LDA on r2SCAN+rVV10 geometries predicts that a free-standing (011) film of 8 cation layers cut from polar orthorhombic (Pca21) ZrO2 (polar axis c, with 2 × (F⁻ added on the positive face and O replaced by F on the negative face) per 38 Å² cell) (remark: not checked against measurements; it may have no barrier to the lower form; only metastable) has a ΔE_vac (P+ surface minus P− surface) of 0.28 eV.
PBEsol on r2SCAN+rVV10 geometries gives a substrate-free Hf0.5Zr0.5O2 film with a thickness of 8 cation layers, cut parallel to the (011) plane of the polar Pca21 crystal (polar axis c, Hf and Zr in alternate planes, with 1 × (O replaced by N on the positive face and H⁺ added on the negative face) per 37 Å² cell) (remark: not checked against measurements; sensitive to the arrangement of H) a ΔE_vac (P+ surface minus P− surface) of 0.24 eV.
LDA on r2SCAN+rVV10 geometries gives a substrate-free HfO2 film with a thickness of 6 cation layers, cut parallel to the (101) plane of the polar Pca21 crystal (polarization along c, per 36 Å² cell: 3 H2O on each side, 1 H⁺ removed from the positive side and added to the negative side) (remark: not checked against measurements; sensitive to the arrangement of H) a ΔE_vac (P+ surface minus P− surface) of -0.24 eV.